First-principles data

Compound  Symmetry  Method  Calculated band gap in mBJ [eV]
Ga4As2O9  Pbam  mBJ  4.95